{"compound": "orthorhombic MgYRh intermetallic", "space_group": "Pnma", "method": "SevenNet-0 (machine-learned potential)", "bulk modulus [GPa]": 78}
{"compound": "MgNi4P2", "space_group": "R-3m", "system": "(11-20) surface, 7.5 Å film", "method": "DFT-LDA", "density of states within about 0.2 eV of the Fermi level [states/eV per atom]": 0.721}
{"compound": "trigonal Sr3Fe2SnO9 (strontium iron tin oxide)", "space_group": "P-3", "system": "V_O^0 (next to 2 Fe), 45-atom supercell, referenced to the pure elements", "method": "r2SCAN+rVV10", "remark": "doubtful: it includes the strain energy of another functional's geometry", "defect formation energy [eV]": 1.2}
{"compound": "Ru2CoCuAl4", "space_group": "P4mm", "system": "(110) surface, 8.4 Å film", "method": "PET-OMat-S (machine-learned potential)", "surface energy [J/m²]": 1.8}
{"compound": "Hf3RhCo2Al3", "space_group": "P-62m", "system": "(10-10) surface, 11.9 Å film", "method": "HSE12s", "density of states within about 0.2 eV of the Fermi level [states/eV per atom]": 0.562}
{"compound": "TlCdZrF7", "space_group": "Cmcm", "system": "neutral F vacancy (site 4 of 4), 40-atom cell", "method": "r2SCAN+rVV10", "net spin moment of the cell [μB]": 1}
{"compound": "orthorhombic HgZnSTe", "space_group": "I212121", "system": "V_Hg^0, 32-atom supercell, referenced to the pure elements", "method": "DFT (PBEsol)", "defect formation energy [eV]": 1.4}
{"compound": "FeIr2Pt", "space_group": "I-4m2", "system": "(100) surface, 5.7 Å film", "method": "HISS", "calculated band gap [eV]": 0.0}
{"compound": "tetragonal HfIr8 intermetallic", "space_group": "I4/mmm", "system": "(110) slab, 11.6 Å thin film", "method": "DFT (PBEsol)", "work function [eV]": 5.4}
{"compound": "orthorhombic La2NiCuSi4 (lanthanum nickel copper silicide)", "space_group": "Amm2", "system": "Si_Ni^0, calculated in a cell of 32 atoms", "method": "r2SCAN meta-GGA", "mean outward shift of the defect site's first shell of neighbours [Å]": 0.150, "largest shift of a host atom [Å]": 0.172}
{"compound": "orthorhombic AgCu7 intermetallic", "space_group": "Cmmm", "system": "V_Ag^0, calculated in a cell of 32 atoms", "method": "BEEF-vdW", "density of states within about 0.4 eV of the Fermi level [states/eV per atom]": 0.294}
{"compound": "monoclinic CuHgInTe3 (copper mercury indium telluride)", "space_group": "Cm", "system": "(010) slab, 8.9 Å thin film", "method": "r2SCAN meta-GGA", "surface energy [J/m²]": 0.3}
{"compound": "rhombohedral Sc3GaO6 (scandium gallium oxide)", "space_group": "R-3", "method": "DFT-LDA", "calculated widest gap near the Fermi level [eV]": 4.282, "calculated gap between filled and empty levels [eV]": 4.282}
{"compound": "TaW2Mo intermetallic", "system": "(010) surface slab, thickness ≈ 11 Å, indices referred to the ordered cell", "method": "MS-PBEl", "work function [eV]": 4.6}
{"compound": "orthorhombic Al5P2AsSb2", "space_group": "Imm2", "method": "HSE06 hybrid DFT", "calculated band gap [eV]": 1.3}
{"compound": "Ti4InBiN2", "space_group": "P-6m2", "method": "r2SCAN+rVV10", "density of states within about 0.4 eV of the Fermi level [states/eV per atom]": 0.604}
{"compound": "(100) orthorhombic perovskite NaOsO3 surface", "system": "10.7 Å thin film", "method": "HSE06 hybrid DFT", "remark": "doubtful", "work function [eV]": 5.3}
{"compound": "rhombohedral Sb2Se2Te", "space_group": "R3m", "system": "S_Se (6-fold site), site fraction 1/14", "method": "DD-RSH-CAM", "calculated widest gap near the Fermi level [eV]": 0.597, "calculated gap between filled and empty levels [eV]": 0.597}
{"compound": "tetragonal Hg2SnSiAs4", "space_group": "I-4", "method": "r2SCAN meta-GGA", "lattice constant a [Å]": 6.034, "lattice constant c [Å]": 11.54}
{"compound": "trigonal Ta5NbC6 (tantalum niobium carbide)", "space_group": "P-3m1", "method": "BLYP", "density of states within about 0.4 eV of the Fermi level [states/eV per atom]": 0.314}
{"compound": "monoclinic Cu2Ag2TiTe4 (copper silver titanium telluride)", "space_group": "C2", "method": "HSE06 hybrid DFT", "median energy of the optical transitions [eV]": 4.016, "energy of mixing from Cu4TiTe4 and Ag4TiTe4 in the I-42m structure [meV/atom]": 1.716}
{"compound": "orthorhombic VFe2C (vanadium iron carbide)", "space_group": "Pna21", "method": "r2SCAN meta-GGA", "remark": "doubtful", "density [g/cm³]": 7.213, "mean distance to the nearest neighbour [Å]": 2.025, "lattice constant a [Å]": 5.270, "lattice constant b [Å]": 4.581, "lattice constant c [Å]": 6.662, "mean distance from V to its 2 nearest neighbours [Å]": 2.086}
{"compound": "tetragonal YPd2Si2 (yttrium palladium silicide)", "space_group": "I4/mmm", "system": "Pt_Pd, doped with 5.56% platinum", "method": "HSE12s", "density of states within about 0.4 eV of the Fermi level [states/eV per atom]": 0.374}
{"compound": "tetragonal ScPd7Ge2 (scandium palladium germanide)", "space_group": "I4/mmm", "system": "(100) slab, 8.0 Å thin film", "method": "DFT (PBEsol)", "work function [eV]": 4.6}